Calculated properties

ScNiSn (F-43m) by mBEEF → ΔEf -0.70 eV per atom
tetragonal CrTa3 (P4/mmm) by HISS → calculated band gap 0.00 eV
monoclinic AlZnNi3Ca (P2/m) by r2SCAN → mean atomic volume 14.7 A^3/atom
orthorhombic CoMnLa2Si6 (Amm2) by r2SCAN → distance from Si to its farthest first-shell neighbor 2.309 Å
orthorhombic ordered MgPb2S2.5Se0.5 (Pmm2) by MACE-MPA-0 (machine-learned potential) → mean atomic volume 24.7 A^3/atom
rhombohedral InMg3Ba2 (R-3m) by r2SCAN → ΔEf -0.24 eV per atom
orthorhombic In4PBiSb2 (Amm2) by PBEsol → bulk modulus B0 44 GPa
tetragonal CdCsSb (P4/nmm) by r2SCAN (remark: without LO-TO splitting) → maximum zone-center phonon frequency (no LO-TO splitting) 138 1/cm
trigonal Pt2WSSe5 (P3m1) by r2SCAN+rVV10 → lowest optical phonon frequency at Γ (imaginary shown as negative) 19.36 1/cm
orthorhombic Al2CuAg (Pmm2) by HSE06 → DOS within ~0.2 eV of EF 0.146 states/eV per atom
tetragonal FeMn2V3 (P4/mmm) by LDA → DOS within ~0.2 eV of EF 0.895 states/eV per atom, spin polarisation of the electronic states near the Fermi level 26.26 %, highest spin magnetic moment among all atomic sites 0.377 μB
tetragonal AlMg4 (I4/m) by PBEsol → bulk resistivity × MFP, c direction 8.818 10⁻¹⁶ Ω m²
zircon-type VLuO4 by HSE06 → calculated band gap 4.59 eV; vs observed: band gap 3.8 eV (single crystal)
tetragonal AlZrSe (P4/nmm), with the lattice vectors of ZrGaSe by HSE06 → DOS within ~0.2 eV of EF 0.284 states/eV per atom
tetragonal Ti2Si (I4/mcm) by r2SCAN → mean atomic volume 15.4 A^3/atom
hexagonal Cu2Ba (P6/mmm), with the lattice vectors of BaAu2 by HSEsol → calculated band gap 0.00 eV
Sc2TiAl (Fm-3m) by PBEsol → ΔEf -0.14 eV per atom
LaNi3Cu2 (P6/mmm), -2.4% biaxial strain in the (0001) plane by r2SCAN+SOC → calculated band gap 0.00 eV; vs observed: unstrained LaNi3Cu2 (Haucke compound, P6/mmm): band gap 0 eV (a metal, no gap)
monoclinic YClBr2 (C2/m) by HSE06+D3 → lowest optical phonon frequency at Γ (imaginary shown as negative) 39.79 1/cm
Sn2GePb9 (P3m1) by LDA → DOS within ~0.4 eV of EF 0.258 states/eV per atom, Hill shear modulus 15.22 GPa, Hill-averaged Young's modulus 40.28 GPa, stiffness matrix element C11 58.12 GPa, stiffness matrix element C12 28.02 GPa, stiffness matrix element C13 25.47 GPa
chalcopyrite CuGaTe2 (I-42d) by r2SCAN0 → mean atomic volume 27.2 A^3/atom
monoclinic PbO2 (C2/m), ε_[010] = +1%, uniaxial by PBEsol → DOS within ~0.2 eV of EF 0.152 states/eV per atom, strain energy Es 0.690 meV per atom, uniaxial stress σ (positive in tension) 1.482 GPa
SrNi4O8 (R-3m) by r2SCAN → highest spin magnetic moment among all atomic sites 1.671 μB
rhombohedral Ga6InAs7 (R3m) by PBEsol → mean atomic volume 23.4 A^3/atom